DFT results

formula	space group	method	formation energy from the elements [eV/atom]
tetragonal La3Si2	P4/mbm	PET-OMATPES (a learned potential that was trained on r2SCAN), at its own relaxed structure and not DFT's	-0.7
cubic GdAl2	Fd-3m	BLYP	-0.5